Calculated properties

We ran rev-vdW-DF2 on the Ta(HBr)(NH<sub>2</sub>)Br<sub>3</sub> adsorbate on an ε-TaN(10-11) slab with N termination and found that its shortest bond from adsorbate Ta to surface N is 2.17 Å, its shortest bond from adsorbate Ta to surface Ta is 2.84 Å, its shortest bond from adsorbate Br to surface Ta is 2.64 Å, its shortest bond from adsorbate N to surface Ta is 2.16 Å, its longest Ta-Br bond length within the adsorbate is 3.10 Å and its Br-H bond length within the adsorbate is 1.45 Å.
We ran HSE06 on r2SCAN+rVV10 geometries on w-AlN:Lu with Lu at 41.7% of cation sites (stress-free, one quasi-random Al28Lu20N48 cell) (remark: this method missed its lab check) and found that its calculated band gap (counting any defect levels) is 4.03 eV.
We ran LAK on r2SCAN geometries on an O atom (bonded to 3 In and 1 Zn; 3.92 Å from the defect) at interstitial H (charge +1; as a hydroxyl; nearest metals Zn at 2.4 Å, In at 2.5 Å, In at 2.7 Å, Ga at 3.0 Å and In at 3.0 Å) in amorphous In-Ga-Zn oxide (In:Ga:Zn = 3:1:2) (remark: such values missed their lab check; a learned potential made the glass) and found that its quadrupole coupling C_Q of ¹⁷O is -2.40 MHz.
When gaseous HfCl3(Me-amd) (name: trichloro(N,N'-dimethylacetamidinato)hafnium) is calculated with ωB97M-V//ωB97X-D3(BJ), the root-mean-square radius of the extra electron's orbital in the relaxed anion is 2.0 Å.